Calculated properties

[DFT (r2SCAN)] monoclinic Zr3Ta5C8 (Cm), O_i^0 center, 48 atoms per supercell, pure elements as reference: defect formation energy = 1.2 eV
[DFT (r2SCAN)] orthorhombic Hf2TaMoSi2 (Pmc2_1), Ta_i^0 center, 24 atoms per supercell, pure elements as reference: defect formation energy = 7.1 eV
[DFT (r2SCAN)] monoclinic Sc6InS4 (P2_1/m), Va_Sc^0 center (6-fold site), 44 atoms per supercell, pure elements as reference: defect formation energy = 1.3 eV
[DFT (PBEsol)] MgMoFe4 (F-43m), neutral H interstitial, 24-atom cell, from the pure elements (remark: doubtful): defect formation energy = 0.3 eV
[hybrid DFT (HSE06)] orthorhombic GaAl5P3As3 (Pmm2), Va_P^0 center (site 3 of 3), 24 atoms per supercell, pure elements as reference (remark: doubtful: it includes the strain energy of another functional's geometry): defect formation energy = 3.9 eV
[vdW-DF3-opt2] tetragonal ordered Hf1.5Zr0.5Pd (P4mm), Zr_Hf^0 center (next to 5 Hf, 4 Pd and 4 Zr), 24 atoms per supercell, pure elements as reference: defect formation energy = 0.1 eV
[rev-vdW-DF2] tetragonal La2PdZn4Ga3 (P-4m2), Ga_La^0 center, 30 atoms per supercell, pure elements as reference (remark: doubtful: it includes the strain energy of another functional's geometry): defect formation energy = 3.3 eV
[DFT (PBEsol)] rhombohedral ordered Na0.8Li0.2I (R-3m), Va_I^0 center (site 3 of 3), 30 atoms per supercell, pure elements as reference: defect formation energy = 3.7 eV